DFT results

The reaction MoCl5 → MoCl5* (between the inhibitors) at a full inhibitor layer of butylamine (bound by BuNH2 → C4H10N* + ½ H2; 5.9 per nm²) on bare Mo(110) (1.54 nm² cell, gas at 10 Pa) was studied in transition-state theory on r2SCAN+rVV10 (remark: not checked against measurements; each molecule is taken to wait as the bound ion; from a constrained structure, not a true saddle; the adsorbed precursor is ionized, so this holds only at about one per cell; the inhibitors move aside, over an unknown barrier; the top may be a constrained point on the way into the layer; with estimated vibrations), where its log10 of the pre-exponential factor for the reaction from the adsorbed state in s⁻¹ at 400 °C equals 12.2 and its log10 of the forward rate constant from the adsorbed state (s⁻¹) at 400 °C equals -2.9.
The reaction O-H* + Hf(NMe2)4 → O-Hf(NMe2)3* + HNMe2 (Hf(NMe2)4 = tetrakis(dimethylamido)hafnium) at a full inhibitor layer of methanethiol (bound by MeSH + OH* → CH3S* + H2O; 3.3 per nm²), less one molecule per cell, on amorphous HfO2 film surface with an areal OH density of 6.7/nm² (cell footprint 1.19 nm², gas pressure set to 10 Pa) was studied in transition-state theory on r2SCAN+rVV10 (remark: not checked against measurements; one patch of a glass that a learned potential made; with estimated vibrations), where its log10 of the pre-exponential factor for the reaction from the adsorbed state in s⁻¹ at 250 °C equals 12.2, its log10 of the forward rate constant from the adsorbed state (s⁻¹) at 250 °C equals 12.8 and its log10 of the reaction probability at 250 °C equals 0.0.
The reaction Ru(EtCp)(dmpd) → C14H19Ru* + H* (by C-H scission; Ru(EtCp)(dmpd) = (2,4-dimethylpentadienyl)(ethylcyclopentadienyl)ruthenium) on bare tungsten(110) (cell footprint 1.13 nm², gas pressure set to 10 Pa) was studied in transition-state theory on r2SCAN+rVV10 (remark: this method missed its lab check on sticking probabilities; crowded by its periodic images; from a constrained structure, not a true saddle; the adsorbed molecule has a nearly broken bond; with estimated vibrations), where its log10 of the pre-exponential factor for the reaction from the adsorbed state in s⁻¹ at 250 °C equals 14.5 and its log10 of the forward rate constant from the adsorbed state (s⁻¹) at 250 °C equals -6.3.
Within transition-state theory on r2SCAN+rVV10, the reaction O-[C3H9Si]* + Hf(OtBu)4 → O-Hf(OtBu)3* + [C3H9Si]OtBu (Hf(OtBu)4 = tetrakis(tert-butoxo)hafnium) at a full inhibitor layer of (dimethylamino)trimethylsilane (bound by SiMe3(NMe2) + H* → SiC3H9* + C2H7N; 2.8 per nm²), less one molecule per cell, on amorphous SiO2 film surface with an areal OH density of 4.1/nm² (cell footprint 1.45 nm², gas pressure set to 10 Pa) (remark: not checked against measurements; one patch of a glass that a learned potential made; the slab has a lower form; with estimated vibrations) is found to have a log10 of the pre-exponential factor for the reaction from the adsorbed state in s⁻¹ at 250 °C of 10.7 and a log10 of the forward rate constant from the adsorbed state (s⁻¹) at 250 °C of -17.5.
Within transition-state theory on r2SCAN+rVV10, the reaction Ru(PhEt)(Et-chd) → Ru(PhEt)* + Et-chd* (Ru(PhEt)(Et-chd) = (1-ethyl-1,4-cyclohexadiene)(ethylbenzene)ruthenium) at a full inhibitor layer of butylphosphonic acid (bound by BuPO3H2 → PC4H10O3* + ½ H2; 5.6 per nm²), less one molecule per cell, on pristine TiN(100) (cell footprint 1.78 nm², gas pressure set to 10 Pa) (remark: not checked against measurements; a surface atom is drawn up, over an unknown barrier; from a constrained structure, not a true saddle; its electronic state is in doubt; with estimated vibrations) is found to have a log10 of the pre-exponential factor for the reaction from the adsorbed state in s⁻¹ at 250 °C of 13.9 and a log10 of the forward rate constant from the adsorbed state (s⁻¹) at 250 °C of -67.8.
Within transition-state theory on r2SCAN+rVV10, the reaction BuSH → C4H9S* + H* (by C-H scission; BuSH = butanethiol) on bare ruthenium(0001) (cell footprint 1.01 nm², gas pressure set to 10 Pa) (remark: this method missed its lab check on sticking probabilities; with estimated vibrations) is found to have a log10 of the pre-exponential factor for the reaction from the adsorbed state in s⁻¹ at 250 °C of 12.3 and a log10 of the forward rate constant from the adsorbed state (s⁻¹) at 250 °C of 8.3.
The reaction [CHO2]* + HfCp(NMe2)3 → NMe2* + [CHO2]Hf(C5H5)(NMe2)2* (HfCp(NMe2)3 = (cyclopentadienyl)tris(dimethylamido)hafnium) at a full inhibitor layer of HCOOH (bound by HCOOH → CHO2* + ½ H2; 6.7 per nm²), less one molecule per cell, on bare copper(111) (cell footprint 1.48 nm², gas pressure set to 10 Pa) was studied in transition-state theory on r2SCAN+rVV10 (remark: not checked against measurements; an unconfirmed saddle; with estimated vibrations), where its log10 of the pre-exponential factor for the reaction from the adsorbed state in s⁻¹ at 250 °C equals 13.1 and its log10 of the forward rate constant from the adsorbed state (s⁻¹) at 250 °C equals 8.6.
Within transition-state theory on r2SCAN+rVV10, the reaction N-H* + Hf(MeCp)2Me2 → N-Hf(MeCp)2Me* + CH4 (Hf(MeCp)2Me2 = dimethylbis(methylcyclopentadienyl)hafnium) at a full inhibitor layer of acetylacetone (enol) (bound by Hacac + NH2* → C5H7O2* + NH3; 3.4 per nm²) on amorphous Si3N4 with 4.3 NH2 and 4.3 NH per nm² (1.16 nm² cell, gas at 10 Pa) (remark: not checked against measurements; from a constrained structure, not a true saddle; its edge-sharing tetrahedra may be unusually reactive; one patch of a glass that a learned potential made; the slab has a lower form; with estimated vibrations) is found to have a log10 of the pre-exponential factor for the reaction from the adsorbed state in s⁻¹ at 250 °C of 11.3 and a log10 of the forward rate constant from the adsorbed state (s⁻¹) at 250 °C of -70.4.
Within transition-state theory on r2SCAN+rVV10, the reaction O-H* + MoCp2H2 → O-MoH(C5H5)2* + H2 (MoCp2H2 = bis(cyclopentadienyl)dihydridomolybdenum) on amorphous Al2O3 film surface with an areal OH density of 7.2/nm² (cell footprint 1.11 nm², gas pressure set to 10 Pa) (remark: this method missed its lab check on sticking probabilities; one patch of a glass that a learned potential made; the slab has a lower form; with estimated vibrations) is found to have a log10 of the pre-exponential factor for the reaction from the adsorbed state in s⁻¹ at 250 °C of 12.6 and a log10 of the forward rate constant from the adsorbed state (s⁻¹) at 250 °C of -11.0.
The reaction [C5H6N]* + Ru(tmm)(CO)3 → [C5H6N]Ru(tmm)(CO)2* + CO (Ru(tmm)(CO)3 = tricarbonyl(trimethylenemethane)ruthenium) at a full inhibitor layer of pyridine (bound by pyridine + H* → C5H6N*; 1.4 per nm²), less one molecule per cell, on amorphous TiO2 with 4.1 OH per nm² (1.46 nm² cell, gas at 10 Pa) was studied in transition-state theory on r2SCAN+rVV10 (remark: not checked against measurements; an unconfirmed saddle; one patch of a glass that a learned potential made; with estimated vibrations), where its log10 of the pre-exponential factor for the reaction from the adsorbed state in s⁻¹ at 250 °C equals 12.7 and its log10 of the forward rate constant from the adsorbed state (s⁻¹) at 250 °C equals -7.3.
Within transition-state theory on r2SCAN+rVV10, the reaction O-[C4H12NSi]* + Hf(NMe2)4 → O-Hf(NMe2)3* + [C4H12NSi]NMe2 (Hf(NMe2)4 = tetrakis(dimethylamido)hafnium) at a full inhibitor layer of bis(dimethylamino)dimethylsilane (bound by SiMe2(NMe2)2 + H* → SiC4H12N* + C2H7N; 1.4 per nm²) on Cu native-oxide surrogate, Cu2O(100) with 5.6 bridging OH per square nanometer (cell footprint 1.43 nm², gas pressure set to 10 Pa) (remark: not checked against measurements; a higher saddle may lie on the way; an unconfirmed saddle; other bonds change too; with estimated vibrations) is found to have a log10 of the pre-exponential factor for the reaction from the adsorbed state in s⁻¹ at 250 °C of 9.9 and a log10 of the forward rate constant from the adsorbed state (s⁻¹) at 250 °C of -6.0.
Within transition-state theory on r2SCAN+rVV10, the reaction O-H* + MoCp2H2 → O-MoH(C5H5)2* + H2 (MoCp2H2 = bis(cyclopentadienyl)dihydridomolybdenum) on amorphous WO3 surface bearing 4.1 OH groups per square nanometer, a model of the native oxide on W metal (cell footprint 1.46 nm², gas pressure set to 10 Pa) (remark: this method missed its lab check on sticking probabilities; an upper limit; from a constrained structure, not a true saddle; its electronic state is in doubt; one patch of a glass that a learned potential made; with estimated vibrations) is found to have a log10 of the pre-exponential factor for the reaction from the adsorbed state in s⁻¹ at 250 °C of 12.3 and a log10 of the forward rate constant from the adsorbed state (s⁻¹) at 250 °C of -11.0.